[LAK ΔSCF on r²SCAN geometries] InGaZnO4 with an amorphous structure, O atom (of a hydroxyl; neighbours Ga at 1.89 Å (which has 4 O), Zn at 2.14 Å (4 O), Zn at 2.43 Å (4 O); H at 0.980 Å; 0.98 Å from the defect) at interstitial H (charge -1; as a hydroxyl; nearest metals Ga at 2.3 Å, Ga at 2.4 Å, Ga at 2.7 Å, Zn at 2.7 Å and Zn at 2.7 Å) (remark: a learned potential made the glass; the structure isn't a minimum in HSE06; it may ionize in a larger cell; metals trap two of the electrons, and in HSE06 such forms are almost never as stable as charge +1; includes a lasting rearrangement of the glass; without the cell's charged background, about 0.2 eV higher per unit of positive charge): O 1s core-level binding energy shift relative to the O average in the defect-free film = 1.62 eV